DFT results

HSE06-D3(BJ)//r2SCAN+rVV10 predicts that the reaction O-H* + InCp → O-In* + CpH (InCp = (cyclopentadienyl)indium) at a full inhibitor layer of (dimethylamino)trimethylsilane (bound by SiMe3(NMe2) + H* → SiC3H9* + C2H7N; 2.8 per nm²), less one molecule per cell, on OH-terminated amorphous SiO2 (4.1 OH nm⁻²) (surface cell area 1.45 nm²) (remark: not checked against measurements; one patch of a glass that a learned potential made; the slab has a lower form) has an E_TS − E(separated reactants) of 0.26 eV, an activation energy E_a referenced to the adsorbed state of 0.92 eV, a ΔE‡ shift of the TS level by the inhibitor (inhibited − uninhibited, best site on each) of 0.31 eV, a ΔE_rxn (separated reactants → adsorbed products) of -0.42 eV and a ΔE_r for non-interacting reactants going to non-interacting products of 0.15 eV.